Q: What does r²SCAN + T-matrix and Boltzmann transport give for Hf on Ga's site in alpha-Ga2O3 [R-3c] (charge +1, no free-carrier scattering, 1e20 defects/cm³, averaged over directions) (remark: this method missed its lab check on dopants that give free carriers; the defect's scattering is probably a little low)?
A: The lattice thermal conductivity at 300 K (free paths limited by boundaries to 20 nm) is 5.40 W/(m K), the lattice thermal conductivity at 300 K (free paths limited by boundaries to 100 nm) is 7.96 W/(m K) and the lattice thermal conductivity at 300 K (free paths limited by boundaries to 1000 nm) is 11.5 W/(m K).

Task: estimate the transition-state theory on HSE06-D3(BJ)//r²SCAN+rVV10 result for the reaction [I]* + HfCl4 → Cl* + [I]HfCl3* at a full inhibitor layer of iodoethane (bound by EtI → C2H5* + I*; 1.7 per nm²), less one molecule per cell, on a-HfO$_{2}$ slab with 6.7 surface OH per nm² (1.19 nm² supercell, gas pressure 10 Pa) (remark: not checked against measurements; in the adsorbed product the ligand only bridges to the surface; one patch of a glass that a learned potential made; the product can fall back, so it assumes a further step that takes 1 s; with estimated vibrations).
Answer: log10 of the net rate per site in s⁻¹, ignoring competing reactions (150 °C) -13.4, log10 of the net rate per site in s⁻¹, ignoring competing reactions (250 °C) -8.3 and log10 of the net rate per site in s⁻¹, ignoring competing reactions (350 °C) -5.4